First-principles data

AuCuMn2As2 (P-4m2) by PBE -> a 3.611 Å, lattice constant c 7.497 Å, crystallographic density D_x 8.837 g/cc, average distance from each atom to its closest neighbor 2.572 Å
La2Ti2O7 (Cmc21), +1% biaxial strain in the (001) plane by r2SCAN -> a 3.953 Å, b 25.86 Å, lattice constant c 5.518 Å, crystallographic density D_x 5.719 g/cc, average distance from each atom to its closest neighbor 1.984 Å, minimum first-shell coordination distance d_min of Ti 1.790 Å [expt.: unstrained La2Ti2O7 (monoclinic layered perovskite, P21): density 5.78 g/cm³ (theoretical density from unit cell)]
Sc2ZrGeO7 (Cmc21) by PBE -> a 3.521 Å, b 28.95 Å, lattice constant c 5.262 Å, crystallographic density D_x 4.530 g/cc, average distance from each atom to its closest neighbor 1.953 Å
monoclinic ZrCu (No. 8), +2% biaxial strain in the (010) plane by PBEsol -> a 6.527 Å, b 7.990 Å, crystallographic density D_x 7.466 g/cc, average distance from each atom to its closest neighbor 2.610 Å, strain perpendicular to the (010) plane -2.076 % [expt.: unstrained ZrCu (amorphous): density 7.404 g/cm³]
monoclinic GeC (No. 8), +1.2% uniaxial strain along [010] by PBEsol -> a 10.11 Å, b 2.972 Å, lattice constant c 6.888 Å, crystallographic density D_x 5.668 g/cc, average distance from each atom to its closest neighbor 1.855 Å, minimum first-shell coordination distance d_min of Ge 1.938 Å
CuPt-ordered Ga2PAs (R3m), R3m order with 50% unlike pairs by PBE -> a 3.992 Å, lattice constant c 38.78 Å, crystallographic density D_x 4.567 g/cc, average distance from each atom to its closest neighbor 2.411 Å
rhombohedral SnIn5 (No. 155), +1% biaxial strain in the (0001) plane by PBEsol -> a 5.861 Å, lattice constant c 15.78 Å, crystallographic density D_x 7.351 g/cc, average distance from each atom to its closest neighbor 3.261 Å, minimum first-shell coordination distance d_min of In 3.257 Å, d_max from In to its first coordination shell 3.393 Å
SnGeS4, sheet by PBEsol -> a 3.518 Å, b 6.113 Å, average distance from each atom to its closest neighbor 2.447 Å, distance between the outermost atomic planes 2.901 Å
cubic Al2NiTi (No. 225), at 4.5 GPa by PBEsol -> a 5.974 Å, crystallographic density D_x 5.001 g/cc, average distance from each atom to its closest neighbor 2.587 Å
YScIn2N4 (Cm), -2% biaxial strain in the (100) plane by r2SCAN -> a 11.10 Å, b 3.261 Å, lattice constant c 5.596 Å, crystallographic density D_x 6.963 g/cc, average distance from each atom to its closest neighbor 2.280 Å, minimum first-shell coordination distance d_min of N 2.228 Å
trigonal ordered Cd0.5Zn0.5Se (No. 156) by PBEsol -> a 4.128 Å, lattice constant c 6.839 Å, crystallographic density D_x 5.523 g/cc, average distance from each atom to its closest neighbor 2.493 Å, minimum first-shell coordination distance d_min of Zn 2.440 Å, d_max from Zn to its first coordination shell 2.495 Å
chlorargyrite (AgCl), at 4 GPa by r2SCAN -> a 5.421 Å, crystallographic density D_x 5.975 g/cc, average distance from each atom to its closest neighbor 2.711 Å, minimum first-shell coordination distance d_min of Ag 2.711 Å, d_max from Ag to its first coordination shell 2.711 Å, volume change -6.370 % [expt.: AgCl (Fm-3m) at ambient pressure: a = 5.54 Å, density 5.5 g/cm³ (specific gravity)]